First-principles data

| Formula | Symmetry | Method | Remark | Energy of mixing from Y2IrCoZn and Y2IrNiZn in the Imm2 structure [meV/atom] |
|---|---|---|---|---|
| Y6Ir3Co2NiZn3 | Imm2 | SOGGA | doubtful: it includes the strain energy of another functional's geometry | 0.110 |